DFT results

crystal; system; method; closest Al(ads)–Cu(surf) contact [Å]; shortest adsorbate-surface Al-Al bond length [Å]; closest O(ads)–Al(surf) contact [Å]; closest C(ads)–Al(surf) contact [Å]; intra-adsorbate Al–H bond length [Å]; r_max(Al–O), adsorbate-internal bonds [Å]
AlH(hfac) adsorbed on Al/Cu-terminated θ-CuAl2(101); hfac: hexafluoroacetylacetonate; rev-vdW-DF2; 2.40; 2.95; 1.96; 2.14; 1.58; 1.88